First-principles data

When GaMe3 adsorbed on a free monolayer of MoS2 (coverage 0.72 per nm², intact) is calculated with r2SCAN+rVV10, the shortest nonbonded distance from adsorbate Ga to surface S is 3.02 Å.